PBEsol + Boltzmann transport with a constant mean free path gives LuRhSn [P-62m] (r2SCAN structure) (remark: the same calculation in r2SCAN missed its lab check) an ordinary weak-field Hall coefficient at 295 K (negative if electron-like) (field along a) of 1.26 ×10⁻¹⁰ m³/C, an ordinary weak-field Hall coefficient at 295 K (negative if electron-like) (field along c) of 6.96 ×10⁻¹⁰ m³/C and an ordinary weak-field Hall coefficient at 295 K (negative if electron-like) (averaged over directions) of 3.16 ×10⁻¹⁰ m³/C. LAK + Boltzmann transport with a constant mean free path predicts that tetragonal CoCaSi [P4/nmm] (r2SCAN-relaxed structure) (remark: the same calculation in r2SCAN missed its lab check; without dispersion, so weakly bound layers or chains may lie too far apart) has an ordinary weak-field Hall coefficient at 295 K (negative if electron-like) (field along a) of 3.77 ×10⁻¹⁰ m³/C, an ordinary weak-field Hall coefficient at 295 K (negative if electron-like) (field along c) of 2.64 ×10⁻¹⁰ m³/C and an ordinary weak-field Hall coefficient at 295 K (negative if electron-like) (averaged over directions) of 3.40 ×10⁻¹⁰ m³/C. HSE06 + Boltzmann transport with a constant relaxation time predicts that HfGa2 [I41/amd] (r2SCAN structure) (remark: the same calculation in r2SCAN missed its lab check on Hall coefficients for a constant mean free path; a component's sign depends on the scattering that is assumed) has an ordinary weak-field Hall coefficient at 295 K (negative if electron-like) (field along a) of 1.13 ×10⁻¹⁰ m³/C, an ordinary weak-field Hall coefficient at 295 K (negative if electron-like) (field along c) of -1.74 ×10⁻¹⁰ m³/C and an ordinary weak-field Hall coefficient at 295 K (negative if electron-like) (averaged over directions) of 0.176 ×10⁻¹⁰ m³/C. r2SCAN + Boltzmann transport with a constant mean free path gives cubic Pd₃NaO₄ [Pm3̄n] (r2SCAN-relaxed structure) (remark: this method missed its lab check; the bands' parts of the mean Hall coefficient nearly cancel, so unequal scattering could change even its sign) an ordinary weak-field Hall coefficient at 295 K (negative if electron-like) of 0.722 ×10⁻¹⁰ m³/C. r2SCAN + Boltzmann transport with a constant mean free path predicts that orthorhombic IrHfGe [Pnma] (after r2SCAN structural relaxation, unit cell with b < a < c) (remark: this method missed its lab check; the mean Hall coefficient's sign depends on the scattering that is assumed; the bands' parts of the mean Hall coefficient nearly cancel, so unequal scattering could change even its sign) has an ordinary weak-field Hall coefficient at 295 K (negative if electron-like) (field along a) of -1.55 ×10⁻¹⁰ m³/C, an ordinary weak-field Hall coefficient at 295 K (negative if electron-like) (field along b) of 1.08 ×10⁻¹⁰ m³/C, an ordinary weak-field Hall coefficient at 295 K (negative if electron-like) (field along c) of 0.453 ×10⁻¹⁰ m³/C and an ordinary weak-field Hall coefficient at 295 K (negative if electron-like) (averaged over directions) of -0.003 ×10⁻¹⁰ m³/C. r2SCAN with spin–orbit coupling + Boltzmann transport with a constant relaxation time predicts that D019 Cd₃Mg [P6₃/mmc] (r2SCAN-relaxed structure) (remark: the same calculation in r2SCAN missed its lab check on Hall coefficients for a constant mean free path) has an ordinary weak-field Hall coefficient at 295 K (negative if electron-like) (field along a) of 1.59 ×10⁻¹⁰ m³/C, an ordinary weak-field Hall coefficient at 295 K (negative if electron-like) (field along c) of 0.338 ×10⁻¹⁰ m³/C and an ordinary weak-field Hall coefficient at 295 K (negative if electron-like) (averaged over directions) of 1.17 ×10⁻¹⁰ m³/C. HSE06 + Boltzmann transport with a constant mean free path predicts that ScAgSn [P-62m] (r2SCAN structure) (remark: the same calculation in r2SCAN missed its lab check; so anisotropic that a polycrystal's value can lie far from the mean) has an ordinary weak-field Hall coefficient at 295 K (negative if electron-like) (field along a) of -27.1 ×10⁻¹⁰ m³/C, an ordinary weak-field Hall coefficient at 295 K (negative if electron-like) (field along c) of 51.1 ×10⁻¹⁰ m³/C and an ordinary weak-field Hall coefficient at 295 K (negative if electron-like) (averaged over directions) of -1.06 ×10⁻¹⁰ m³/C. r2SCAN + Boltzmann transport with a constant relaxation time predicts that cubic AlTaNi₂ [Fm3̄m] (r2SCAN-relaxed structure) (remark: this method missed its lab check on Hall coefficients for a constant mean free path; the lattice has imaginary phonons at 295 K in one or more functionals) has an ordinary weak-field Hall coefficient at 295 K (negative if electron-like) of 1.35 ×10⁻¹⁰ m³/C.